compound  space group  method  cell length a [Å]  unit-cell parameter c [Å]
Ti$_4$SiC$_2$As  P$\bar{6}$m2  r²SCAN  3.134  12.34